We ran r2SCAN+D3(BJ) on monoclinic HSbS$_{2}$ (C2/m, No. 12) and found that its formation energy is -0.3 eV/atom. We ran MACE-MPA-0 (machine-learned potential) on InGa2AlAs4 (P-42m) (remark: without LO-TO splitting) and found that its ω$_{max}$(Γ) is 322 cm-1.